Computed values

Cu4Cd4As3P in I4mm
functional: GGA-PBEsol
lowest optical-branch frequency at the BZ center (negative for an imaginary mode): 38.36 cm-1

Rb3ClBr2 in P-3m1
functional: MACE-MPA-0 (machine-learned potential)
heat of formation: -1.94 eV/atom

VZrB4 in Immm
functional: PET-OMat-S (machine-learned potential)
remark: without LO-TO splitting
maximum zone-center phonon frequency (no LO-TO splitting): 849 cm-1

Ca4GeSe5 in I4
functional: r²SCAN
remark: doubtful
me*: 0.45 m₀